Simulation summary

Fe2AlGe (Pm-3m), neutral Al-on-Ge antisite (site 2 of 2), 32-atom cell, from the pure elements by SevenNet-l3i5 (machine-learned potential) → E_f -0.51 eV
VIrO₅ (C2/c), neutral vanadium vacancy, 28-atom simulation cell by r2SCAN+D3(BJ) → electronic density of states near the Fermi level (within about 0.4 eV) 0.352 states/eV per atom, spin polarization near the Fermi level 23.70 %, net spin magnetic moment per cell 3.027 μ_B, max. atomic spin moment ms 0.774 μ_B
CsSrF3 (Pm-3m), S substituting for F, 1 in 21 by HSE06 (remark: doubtful: two programs disagree under PBEsol) → max. atomic spin moment ms 0.789 μ_B
Rh2NiIn3 (P-3m1), (10-10) surface, 3.9 Å film by r2SCAN → surface formation energy 1.30 J/m^2
Ga3AlN2As2 (Pm), neutral Li interstitial, 32-atom cell by HISS → electronic density of states near the Fermi level (within about 0.4 eV) 0.086 states/eV per atom
MoAgCl₆ (R-3), Ta substituting for Mo, substitution level 1/4 by HSE06 → net spin magnetic moment per cell 3 μ_B, max. atomic spin moment ms 0.879 μ_B
TaCoNiAl (F-43m), (110) surface plane, 8.3 Å slab by r2SCAN → electronic density of states near the Fermi level (within about 0.2 eV) 0.777 states/eV per atom
NaHgPO₄ (Cmcm), Ge substituting for P, substitution level 1/4 by r2SCAN+D3(BJ) → substitution energy 5.48 eV
Pd2P2O7 (C2/c), Cu substituting for Pd (site 2 of 2), 1 in 8 by HSE06 → substitution energy -0.94 eV
BiSb₇ (R3m) by PBEsol → V/N 30.7 Å³ per atom
AcTlI, sheet by HISS → calculated maximum gap around the Fermi energy 0.769 eV, calculated E_LUMO − E_HOMO 0.769 eV
BaAg₂HfSe₄ (I222), (001) surface plane, 4.2 Å slab by HSE06 → mean distance to the closest neighbouring atom 2.627 angstrom, film thickness (nucleus to nucleus) 2.869 angstrom, shortest nearest-neighbor distance 2.525 angstrom
wolframite-type NiMoO4 (P2/c), C substituting for O (next to 2 Mo and 1 Ni), 1 in 32 by r2SCAN (remark: not the ground state) → net spin magnetic moment per cell 16 μ_B, max. atomic spin moment ms 1.648 μ_B
Pb₃Sn₂Se₄Te (R3m), (11-20) surface plane, 4.3 Å slab by PBEsol → electron affinity 3.50 eV
V₈AlGe₂ (C2/m) by HSE06 → electronic density of states near the Fermi level (within about 0.4 eV) 0.466 states/eV per atom
rhombohedral GaF₃, (10-10) surface plane, 7.2 Å slab by HISS → calculated minimum direct energy gap 7.819 eV [measured: bulk GaF3 (R-3c): band gap 9.8 eV]